DFT results

Crystal, Symmetry, Method, Shear modulus G [GPa], Young's modulus [GPa]
Y3Ag2Ga9, Immm, DFT-r2SCAN, 37, 97
CaV2O5 (calcium vanadium oxide), "Pmmn, no. 59", r2SCAN+U, 49, 122
Sn2Te5 (tin telluride), "C2/m, no. 12", DFT-r2SCAN, 16, 41
Ge3O12Sb4, "I-43d, no. 220", DFT-r2SCAN, 37, 84
AgMg2GaTe4 (silver magnesium gallium telluride), "I-42m, no. 121", r2SCAN+rVV10, 14, 39
SrLa4Si3O13, P63, DFT-r2SCAN, 57, 147
GeIn2S, "I-42d, no. 122", r2SCAN+rVV10, 23, 60
Ca-Au-Zn compound CaAu2Zn3, "P6/mmm, no. 191", DFT-r2SCAN, 36, 95
Lu2TeO6, P42/mnm, DFT-r2SCAN, 85, 219
Mn5Co6As (manganese cobalt arsenide), "Cmmm, no. 65", DFT-r2SCAN, 115, 290
Na2Zn2O3 (sodium zinc oxide), "P21/c, no. 14", DFT-r2SCAN, 34, 89
Ba4Nb2WO12, R-3m, DFT-r2SCAN, 57, 146
Pa-Ru compound PaRu2, "Cmmm, no. 65", DFT-r2SCAN, 35, 100
BiCLu2, "P63/mmc, no. 194", DFT-r2SCAN, 53, 133
AlGeTe3, "P-31m, no. 162", r2SCAN+rVV10, 17, 42
NaErTe2 (sodium erbium telluride), "R-3m, no. 166", r2SCAN+rVV10, 23, 57